| Crystal | Symmetry | System | Method | Remark | Vertical emission energy for radiative electron capture at charge state -1 [eV] | Vertical optical ionization energy, electron to the conduction band, initial charge state -2 [eV] |
|---|---|---|---|---|---|---|
| monoclinic HfO2 | P21/c | Ti on Hf's site next to interstitial H, net spin 0 μB at charge -1 and 1 μB at charge -2, in a metastable form at charge -2 | DD-r²SCAN | one charge is never the lowest (negative U); the pair isn't bound at some charges; such values missed their lab check | 0.59 | 3.08 |